First-principles data

Pd3AgCu2 (10-10) [P-3m1, no. 164] (7.1 Å film) was studied in r²SCAN+SOC, where its work function φ equals 4.77 eV. Within HSE06 hybrid DFT, Rh2Si (100) [Pnma, no. 62] (5.4 Å film) is found to have a work function φ of 4.36 eV. Sc2AgGa2 (010) [C2/m, no. 12] (8.5 Å film) was studied in r²SCAN+SOC, where its work function φ equals 3.99 eV. The (010) surface of HfNb2MoC4 [C2/m] (4.7 Å film) was studied in HSE06 hybrid DFT, where its work function φ equals 3.90 eV. Within WC, Fe13Si2 (100) [C2/m, no. 12] (11.3 Å film) is found to have a work function φ of 4.21 eV. A 2D form of 2H-niobium ditelluride (3 layers) was studied in rVV10, where its work function φ equals 5.26 eV. TiNi3Zn2 (101) [P4/mmm, no. 123] (10.5 Å film) was studied in DFT-LDA, where its work function φ equals 3.99 eV. A 2D form of Sc2PTe2 [R-3m, no. 166] (1 layer) was studied in r²SCAN+D3(BJ), where its work function φ equals 5.68 eV. Within r2SCAN meta-GGA, a (10-10)-oriented film of Pd2AuCuSn4 (about 11 Å thick, with Pb for the outermost Sn) is found to have a work function φ of 3.92 eV. AlSnS2 (100) [I4/mcm, no. 140] (15.6 Å film) was studied in HSE06 hybrid DFT (remark: doubtful), where its work function φ equals 4.44 eV. The (110) surface of MgY2Sc [P4/mmm] (12.4 Å film) was studied in r2SCAN meta-GGA, where its work function φ equals 3.07 eV. Within DFT (PBEsol), a (010)-oriented film of CrRh2 (about 14 Å thick ({10-10} on the underlying hexagonal axes), with Co for the outermost Rh) (remark: doubtful) is found to have a work function φ of 4.98 eV.